Computed values

When a Re_Si center in 4H-SiC (4H polytype, hexagonal silicon site, q = +1, 2 unpaired spins, without phonon-carrier scattering, defect density 1e20 cm⁻³) is calculated with PBEsol (partly with r²SCAN force constants) + T-matrix and Boltzmann transport (remark: the same calculation in r2SCAN missed its lab check on dopants that give free carriers; leaves out scattering by the defect's spin or reorientation; from a small supercell, whose images affect the defect strongly), the avg. phonon-defect scattering rate (ΔM only, f = 2 THz) is 4.4 ns⁻¹, the avg. phonon-defect scattering rate (ΔM only, f = 3 THz) is 61 ns⁻¹, the avg. phonon-defect scattering rate (ΔM only, f = 4 THz) is 740 ns⁻¹, the avg. phonon-defect scattering rate (ΔM only, f = 6 THz) is 120 ns⁻¹, the avg. phonon-defect scattering rate (ΔM only, f = 8 THz) is 61 ns⁻¹ and the avg. phonon-defect scattering rate (ΔM only, f = 12 THz) is 67 ns⁻¹.
We ran HSE06 (partly with r²SCAN force constants) + T-matrix and Boltzmann transport on a Li_Zn center in GaInZnO₄ in R3m (modeled as ordered, q = -1 defects at 1E20/cm³, no phonon scattering by electrons or holes) (remark: the same calculation in r2SCAN missed its lab check on dopants that give free carriers; the real, disordered material conducts heat much less well) and found that its avg. phonon-defect scattering rate (ΔM only, f = 1.5 THz) is 0.33 ns⁻¹.
When a Fe_Al center in AlSb (neutral charge state, spin moment 5 μ_B, defect density 1×10²⁰ cm⁻³) is calculated with PBEsol (partly with r²SCAN force constants) + T-matrix and Boltzmann transport (remark: the same calculation in r2SCAN missed its lab check; leaves out scattering by the defect's spin or reorientation), the avg. phonon-defect scattering rate (ΔM only, f = 0.5 THz) is 0.0049 ns⁻¹, the avg. phonon-defect scattering rate (ΔM only, f = 1 THz) is 0.12 ns⁻¹, the avg. phonon-defect scattering rate (ΔM only, f = 1.5 THz) is 2.2 ns⁻¹, the avg. phonon-defect scattering rate (ΔM only, f = 2 THz) is 4.6 ns⁻¹ and the avg. phonon-defect scattering rate (ΔM only, f = 3 THz) is 1.2 ns⁻¹.
When an As_N center in InN (uncharged defects, concentration 1×10^20 cm^-3) is calculated with HSE06 (partly with r²SCAN force constants) + T-matrix and Boltzmann transport (remark: the same calculation in r2SCAN missed its lab check), the avg. phonon-defect scattering rate (ΔM only, f = 0.5 THz) is 0.0051 ns⁻¹, the avg. phonon-defect scattering rate (ΔM only, f = 1 THz) is 0.084 ns⁻¹, the avg. phonon-defect scattering rate (ΔM only, f = 1.5 THz) is 0.47 ns⁻¹, the avg. phonon-defect scattering rate (ΔM only, f = 2 THz) is 1.8 ns⁻¹, the avg. phonon-defect scattering rate (ΔM only, f = 3 THz) is 9.6 ns⁻¹ and the avg. phonon-defect scattering rate (ΔM only, f = 4 THz) is 5.4 ns⁻¹.